DFT results

Formula & Symmetry & Theory & Mean Bader charge on rubidium atoms [e] & Mean Bader charge on sodium atoms [e] & Mean Bader charge on iron atoms [e] & Mean Bader charge on oxygen atoms [e] \\
\hline
Rb2NaFeO3 & Cmme & r²SCAN+U & 0.80 & 0.86 & 1.70 & -1.39 \\